[PBEsol on r²SCAN geometries] Ta2N (P-31m), Pt migration by the vacancy mechanism, on Ta's site, paired with a vacancy of Ta (remark: not checked against measurements; the host rearranges differently round the pair and the lone vacancy): impurity–vacancy binding energy (positive if attractive) = 0.47 eV
[r²SCAN+rVV10] clean Ta(110) surface, N atom (bonded to 5 Ta of the surface) of reacted NF3 (split into N (on Ta) and 3 × F (on Ta)), coverage 0.81 per nm² (remark: other products may be lower): shortest N(adsorbate)–Ta(surface) bond length = 1.98 Å, longest N–Ta bond length to the surface = 2.34 Å, vertical position with respect to the top non-H surface atom prior to adsorption = 0.2 Å
[ωB97X-D3(BJ)] protolysis transition state (InCl3 + CH3C(O)OH → In(CH3C(O)O)Cl2 + HCl, gas phase), singlet path: abs(ν_imag) = 142 cm⁻¹, net charge of the first reactant fragment from Hirshfeld population analysis = 0.10 e
[HSE06 hybrid DFT] diamond cubic Si (Fd-3m), Sn on Si's site next to interstitial Cu, charge 0, spin 1/2, about C2v symmetry, nucleus: Si with 4 Si at 2.36 to 2.38 Å and 1 Cu at 2.77 Å, 2.77 Å from the atom with the most spin (remark: probably depends on the cell's size; the isotropic part lacks core polarization): isotropic hyperfine interaction with the ²⁹Si nucleus = -28.1 MHz, anisotropic ²⁹Si hyperfine constant b (A∥ = a + 2b) = -0.36 MHz
[r²SCAN + one-dimensional multiphonon theory with HSE06 coupling] bixbyite In2O3, Ag(In), on the In site with 6 O neighbours at a mean 2.19 Å, net spin 1 μB at charge +1 and 0 μB at charge 0, in a metastable form at charge +1 (remark: other routes probably dominate; depends on where the coupling is taken; such values missed their lab check badly, and real capture can be far faster): electron capture cross section by direct multiphonon emission at room temperature for the defect in charge state +1 = 4.8e-18 cm²
[r2SCAN meta-GGA] V_OH defect (one H inside an O vacancy) in a-In-Ga-Mg-O with In:Ga:Mg = 1:1:1, mean over sites (remark: a learned potential made the glass; not checked against measurements; the RPA puts such levels lower in energy; some of its traps are shallow in r2SCAN, and may ionise in a larger cell): (+1/-1) transition level below the conduction band = -0.47 eV, E_C − ε(+1/-1) after any downhill hop in each charge state = -0.59 eV
[LC-ωPBE] near-interface C dangling bond (C_3 back-bonds) at SiO2/diamond(111), 0.7 Å into the diamond from interface 2, total charge 0, reaction: C• + H2 → C-H + H (remark: one path at one site in one model; not checked against measurements): IS energy referenced to the separated reactants, neutral dangling bond and gas-phase H2 = 0.18 eV, E_TS − E(DB⁰) − E(H2, gas) = 0.73 eV, final-state energy on the reaction path, measured from the unreacted neutral dangling bond and isolated H2 = 0.04 eV, reaction energy from isolated reactants to isolated products = -0.07 eV
[DD-r²SCAN] zinc-blende GaP, H(i), net spin 0 μB at charge +1 and 1 μB at charge 0, in a metastable form at charge +1 (remark: one charge is never the lowest (negative U); such values missed their lab check): photon energy of vertical emission on electron capture at charge +1, if radiative = 0.79 eV, vertical photoionization energy for electron emission from charge state 0 = 1.58 eV, vertical emission energy for recombination of a valence band hole with the defect in charge state 0 = 0.78 eV, vertical excitation energy from the VBM to the defect level, initial charge state +1 = 1.56 eV
[rev-vdW-DF2] reaction hfac* → CF3CCHC(CF3)O* + O* on Al/Cu-terminated θ-CuAl2(101), hfac: hexafluoroacetylacetonate (remark: further bonds break past the saddle): C–O distance in the transition state, breaking bond = 1.84 Å, magnitude of the imaginary frequency at the transition state in the rigid-slab approximation = 440 cm⁻¹, q_ads(TS), net Bader charge = -3.35 e, ZPE correction to E_a,fwd = -0.07 eV
[HSE06 hybrid DFT] baddeleyite-type HfO2, W(Hf)–V(Hf) pair, net spin 2 μB at charge +2 and 1 μB at charge +1 (remark: the same atoms are lower as another defect; the pair isn't bound at some charges): ΔQ (+2/+1) = 3.80 amu^½ Å, max. atomic displacement, +2/+1 = 0.29 Å
[r²SCAN+rVV10] a parallel bilayer of CdBr2 with its upper layer shifted 5/6 of the cell's long diagonal from AbC CaB stacking, sites lettered from the bottom, anions in capitals, AbC AbC is at 1/3 (remark: not checked against measurements): E_rel (reference: AbC AbC stacking) = 39.70 meV per unit cell, vertical separation between the closest atomic planes of neighboring layers = 3.585 Å
[HSE06 ΔSCF] Si4O5N2/Si(001) stack, Si atom (bonded to 1 F at 1.58 Å, 2 O at 1.64 to 1.65 Å and 1 N at 1.75 Å; bonded to the added F; 2.4 Å into the amorphous Si4O5N2 from the interface) at an O vacancy with added F (charge 0; spin moment 1 μB; 2.1 Å into the amorphous Si4O5N2 from the interface) in a stack (remark: atoms' shifts narrowly missed their lab check; one small model of the interface; the mean of any spin-split line; the frozen core made Si's shifts 12% too large in test molecules): Si 2p chemical shift relative to the same atom in the absence of the defect = 0.42 eV
[r2SCAN meta-GGA] amorphous In-Ga-Zn oxide (In:Ga:Zn = 1:4:1), O atom (neighbours Ga at 1.79 Å (which has 3 O), Zn at 1.92 Å (4 O), In at 2.22 Å (6 O); 2.28 Å from the defect) at an O vacancy holding one H (charge +1; as H on metal; the missing O was bonded to 1 In, 1 Ga and 1 Zn; nearest metals Ga at 1.9 Å, In at 2.1 Å, Zn at 2.2 Å, Ga at 3.5 Å and Zn at 3.6 Å) (remark: such values missed their lab check; a learned potential made the glass): ¹⁷O quadrupole coupling C_Q (eQV_zz/h) = 5.44 MHz, quadrupolar asymmetry = 0.50
[RPBE//r²SCAN+rVV10] OH-covered wurtzite ZnO(0001) with 5.6 bridging OH groups per nm², reaction O-H* + In(NMe2)3 → O-In(NMe2)2* + HNMe2 (first ligand exchange), 1.08 nm² cell (remark: r2SCAN+rVV10 missed its lab check on barriers; a more strongly bound state lies off this path; the polar slab has an unscreened field): energy barrier measured from the adsorbed state = -0.25 eV, ΔE‡_overall, largest rise from any state to a subsequent one, desorption step included = 0.00 eV
[HSE06//r²SCAN+rVV10] a single Os adatom on monolayer 1T-ZrS2 (remark: the same calculation in r2SCAN+rVV10 missed its lab check on barriers; assumes that the spin changes freely along the path): minimum activation energy for surface diffusion by hopping = 0.927 eV
[r2SCAN meta-GGA] non-crystalline In–Ga–Zn oxide with [In]:[Ga]:[Zn] = 3:1:1, O atom (bonded to 3 In and 1 Zn at 2.07 to 2.21 Å), defect-free, quenched sample 7 (remark: such values missed their lab check; a learned potential made the glass): ¹⁷O quadrupole coupling C_Q (eQV_zz/h) = -3.19 MHz, quadrupolar asymmetry = 0.27